Simulation summary

BaMgB2O5 (C2) was studied in r2SCAN+D3(BJ), where its mean electron effective mass equals 0.52 electron masses.
Ge2P2Te5 (P-3m1) was studied in r2SCAN+rVV10 (remark: doubtful: the gap is so narrow that the bands may be inverted), where its mean electron effective mass equals 0.05 electron masses.
Within r2SCAN+D3(BJ)-ATM, Li4Zn4AsP3 (Cm) (remark: doubtful) is found to have a mean electron effective mass of 0.22 electron masses.
Cd4MgSTe4 (R3m) was studied in DFT-r2SCAN, where its mean electron effective mass equals 0.15 electron masses.
Within DFT-PBEsol, Ti2Pt2InSb (I-42d) (remark: doubtful) is found to have a mean electron effective mass of 0.69 electron masses.
BaRuCdH6 (Cm) was studied in rev-vdW-DF2, where its mean electron effective mass equals 1.03 electron masses.
Cu2HgSiSTeSe2 (Cm) was studied in DFT-r2SCAN, where its mean electron effective mass equals 0.08 electron masses.
Within HSE06+D3(BJ), In2Ga2SeS2Te (Cm) is found to have a mean electron effective mass of 0.17 electron masses.